DFT results

Calculations on ErFe3N4 (space group Amm2, no. 38) with DFT-r2SCAN (remark: 4f moments left out) yield a highest magnetic moment on any atom of 3.23 Bohr magnetons, a magnetization of 0.00 T and an unsigned degree of spin polarisation at E_F of 0.00 %.
With r²SCAN+rVV10, we obtain for AgAlMn2Te4 (space group C2, no. 5) a shear modulus μ of 13 GPa and a Young's modulus (Y) of 32 GPa.
With DFT-r2SCAN, we obtain for VZnC (space group C2/m) a mass density of 6.55 g/cm³, an energy relative to competing phases of 81 meV atom⁻¹, a cohesive energy of the solid of 4.91 eV/atom and a density of states at the Fermi level of 0.44 per eV per atom.
With r²SCAN+rVV10, we obtain for the (40-1) surface of Ag3BiCl7 (space group Cm, no. 8) (remark: may be polar) a surface energy per unit area of 0.22 J m-2.
With DFT-r2SCAN, we obtain for Ga2LaO6Y (space group C2/c, no. 15) a mass density of 5.51 g/cm³, an energy relative to competing phases of 24 meV atom⁻¹ and a cohesive energy of the solid of 6.06 eV/atom.
With DFT-r2SCAN, we obtain for HgIn2GeAs4 (space group I-4) a magnetic moment per atom of 0.00 μ_B/atom.
Calculations on Hf3N3O3Tm (space group I213, no. 199) with DFT-r2SCAN yield a ΔH_f of -2.81 eV/atom.
Calculations on RuTaO5 (space group P2/c) with r²SCAN+rVV10 yield a highest magnetic moment on any atom of 1.05 Bohr magnetons, a magnetization of 0.00 T and a FM stabilisation energy against the most favourable competing order of -162 meV per magnetic atom.
Calculations on LaV3O6 (space group C2/m) with r²SCAN+U yield a mass density of 5.43 g/cm³ and an energy relative to competing phases of 151 meV atom⁻¹.
With DFT-r2SCAN, we obtain for Cu4IrO4 (space group Pmm2, no. 25) (remark: the magnetic order is undecided) a highest magnetic moment on any atom of 0.60 Bohr magnetons, a magnetization of 0.02 T, an unsigned degree of spin polarisation at E_F of 12 % and a FM stabilisation energy against the most favourable competing order of -29 meV per magnetic atom.
With DFT-r2SCAN, we obtain for Al3Cu2Ni8Ta2Zn5 (space group R-3m, no. 166) a volume of 12.4 Å³ per atom.
Calculations on MoNi2S5 (space group P3m1, no. 156) with r²SCAN+rVV10 yield a volume of 16.5 Å³ per atom.